DFT results

- I6InNa2Y (R3): HSE06 hybrid DFT mean electron effective mass 1.00 electron masses
- BeHg3S4 (P-43m): r2SCAN meta-GGA mean electron effective mass 0.11 electron masses